Computed values

[PBEsol] orthorhombic Ta2CN (No. 38): average volume per atom = 11.6 Å³ per atom
[r2SCAN] tetragonal AgPN2 (No. 122), at a pressure of 4 GPa: static relative permittivity = 10.8
[r2SCAN] Ba2RuH6 (Fm-3m) (remark: without LO-TO splitting): highest phonon wavenumber at q = 0 (without LO–TO splitting) = 1724 cm⁻¹
[PBEsol] HfFe4Pd (F-43m), +2.25% shear strain between [110] and [001]: net spin moment = 1.31 μB/atom
[r2SCAN] trigonal ZrTiSn2C4 (No. 156): orientationally averaged effective hole mass (harmonic average) = 0.486 mₑ
[HSE06] monoclinic GaAlNP (No. 9): calculated smallest valence-to-conduction band gap at the same k-point = 2.516 eV
[PBEsol] cubic LiAg2Si (No. 225) (remark: without LO-TO splitting): highest phonon wavenumber at q = 0 (without LO–TO splitting) = 356 cm⁻¹
[r2SCAN] NbAs2 (C2/m), +0.5% biaxial strain in the (001) plane: lowest q = 0 optical phonon frequency ν_opt (minus sign if imaginary) = 133.6 cm⁻¹